First-principles data

trigonal In3Ga5Se5S3 (space group P3m1, No. 156), ε_biax = -0.75% in the (0001) plane; rVV10; lowest optical phonon at the zone centre (negative if imaginary) 12.97 cm⁻¹
trigonal Be2PbS3 (space group P-3m1, No. 164); PET-MAD-S 1.6 (machine-learned potential); lowest optical phonon at the zone centre (negative if imaginary) -254.3 cm⁻¹